Task: estimate the SevenNet-l3i5 (machine-learned potential) result for AlInO3 in C2/m (remark: doubtful: the cell and its end members may not have kept one structure).
Answer: enthalpy of mixing ΔH_mix from the C2/m end members In2O3 and Al2O3 -13.00 meV/atom